{"compound": "TaNbO2I4", "space_group": "Cm", "method": "r2SCAN+rVV10", "energy of formation [eV per atom]": -1.47}
{"compound": "As2CuY", "space_group": "P4/nmm, No. 129", "method": "r²SCAN", "net moment [μB per atom]": 0.00}
{"compound": "NaS2Y", "space_group": "R-3m, No. 166", "method": "r²SCAN", "density-of-states mass of the electrons [mₑ]": 1.45, "electron mass in the lightest direction [mₑ]": 0.52, "electron mass in the heaviest direction [mₑ]": 0.74, "electrons' distance to the next band at their edge [eV]": 3.05, "density-of-states mass of the holes [mₑ]": 2.26, "hole mass in the lightest direction [mₑ]": 0.92}
{"compound": "LiHCl2", "space_group": "Pmn21", "method": "a fit to the RPA's screening (on r2SCAN's bands)", "inverse range of the screening [Å⁻¹]": 1.28}
{"compound": "Li2N2OTi2", "space_group": "R-3m, No. 166", "method": "r²SCAN", "volume [Å³ per atom]": 9.0}
{"compound": "SZn", "space_group": "P63mc, No. 186", "system": "temperature: 300", "method": "Boltzmann equation in PET-MAD, on a structure that the potential relaxed and DFT didn't", "mean lattice thermal conductivity at 300 K by the Boltzmann equation in a learned potential [W/(m K)]": 27.19, "mean lattice thermal conductivity with one isotope of each element at 300 K by the Boltzmann equation in a learned potential [W/(m K)]": 30.33, "mean width of the phonons, as a share of their frequency, at 300 K by the Boltzmann equation in a learned potential [%]": 1.8, "share of the lattice thermal conductivity that is tunnelling between modes at 300 K by the Boltzmann equation in a learned potential [%]": 2, "share of the heat-carrying phonons' scattering that is by four-phonon collisions at 300 K by the Boltzmann equation in a learned potential [%]": 19, "free path beyond which half of the heat is carried at 300 K by the Boltzmann equation in a learned potential [nm]": 278.4, "experiment": "SZn (cubic, F-43m): thermal conductivity 27 W/(m K) (single crystal, undoped)"}
{"compound": "Mg2Se3Sr", "space_group": "Cmc21, No. 36", "method": "r²SCAN", "remark": "without LO-TO splitting", "top optical phonon [cm⁻¹]": 294}
{"compound": "CaN3Ti2", "space_group": "Immm, No. 71", "method": "r²SCAN", "logarithmic mean energy of the phonons that couple in r2SCAN [meV]": 37.9, "London penetration depth without defects in r2SCAN [nm]": 80, "coherence length without defects in r2SCAN [nm]": 784, "spread of the superconducting gap over the Fermi surface in r2SCAN [%]": 202, "product of λ and the phonons' mean square energy in r2SCAN [meV²]": 848}
{"compound": "Tl2Mn2ThSe5", "space_group": "C2/m", "method": "r²SCAN", "net moment [μB per atom]": 0.00}
{"compound": "γ-GeSe4Sr2", "method": "PBEsol", "energy of formation [eV per atom]": -1.31}
{"compound": "LaRh3Ga2", "space_group": "P6/mmm", "method": "PBE", "spin polarisation of the current, negative for the minority spin [%]": 0.0, "difference between the highest and the lowest plasma frequency [eV]": 4.13}
{"compound": "AuCsO", "space_group": "I4/mmm, No. 139", "method": "G0W0@r2SCAN (with r2SCAN's spin-orbit coupling added)", "calculated least direct gap by G0W0 with spin-orbit coupling [eV]": 2.84, "calculated excess of the least direct gap over the band gap by G0W0 with spin-orbit coupling [eV]": 0.01}
{"compound": "OSn3Zr5", "space_group": "P63/mcm, No. 193", "method": "phonons alone in r2SCAN, at 300 K", "mean free path of electrons at 300 K [nm]": 3.7}
{"compound": "AsO6ScSr2", "space_group": "P-3m1, No. 164", "method": "r²SCAN", "electronic permittivity": 3.89, "lowest optical vibration at Γ [cm⁻¹]": -101, "highest vibration at Γ, with the longitudinal shift [cm⁻¹]": 863}
{"compound": "Al3F13In2K2", "space_group": "C2/m, No. 12", "method": "r2SCAN+rVV10", "energy of formation [eV per atom]": -3.34}
{"compound": "Br2FTa", "space_group": "C2/m, No. 12", "method": "rev-vdW-DF2", "density [g/cm³]": 6.33, "energy above competing phases [meV/atom]": 140, "states at Fermi level [per eV per atom]": 0.41}